Within r2SCAN+rVV10, the reaction Hf-O + H2 → Hf-H + H-O of one molecule with one Hf-O bond in a-Hf₂Si₂O₅N₂ (FS of the reaction at a single 2.21 Å bond chosen for low ETS, 6 O around the attacked Hf and 3 Hf around the leaving O, its other bonds at 99° and 137° to this one) (remark: a learned potential made the glass; other bonds change too; the attacked bond doesn't fully break) is found to have an interatomic distance from the attacked Hf center to the leaving-group O of 2.38 Å, an interatomic distance from the attacked Hf center to the attacking H of the reacting molecule of 2.08 Å, a distance d(H–H) between the molecule's attacking atom and the atom being transferred of 3.55 Å and a r(leaving O···transferred H) of 0.97 Å.